Q: What does r²SCAN give for tetragonal TaB₂ (tantalum diboride) (I4₁/amd, #141)?
A: The shortest B–B bond length is 1.79 Å and the shortest Ta–B distance is 2.40 Å.

Task: estimate the r²SCAN result for tetragonal CoLaMg₂Sr (P4/mmm, #123).
Answer: shortest La–Co distance 2.49 Å, shortest Mg–Co distance 2.67 Å and shortest Sr–Mg distance 3.65 Å

Task: estimate the r2SCAN+rVV10 result for monoclinic BaP₂Si (C2/c, #15).
Answer: shortest Si–P distance 2.24 Å and shortest Ba–P distance 3.17 Å

Task: estimate the r²SCAN result for G-phase Hf₆Ni₁₆Si₇.
Answer: shortest Ni–Si distance 2.31 Å and shortest Hf–Ni distance 2.73 Å

Task: estimate the r²SCAN result for orthorhombic In₃Ir₂TiZr₂ (Amm2, #38).
Answer: shortest Ti–Ir distance 2.69 Å, shortest Zr–Ir distance 2.78 Å and shortest Ir–In distance 2.88 Å

Task: estimate the r2SCAN+rVV10 result for orthorhombic H₂INa (Pmmn, #59).
Answer: shortest H–H bond length 0.74 Å and shortest Na–I distance 3.15 Å

Task: estimate the r²SCAN result for monoclinic IrTi₄Zn (C2/m, #12).
Answer: shortest Ti–Ir distance 2.68 Å and shortest Ti–Zn distance 2.71 Å

Task: estimate the r2SCAN+rVV10 result for monoclinic Br₄Cl₂TcTl₂ (C2/m, #12).
Answer: shortest Tc–Cl distance 2.35 Å, shortest Tc–Br distance 2.52 Å and shortest Tl–Cl distance 3.25 Å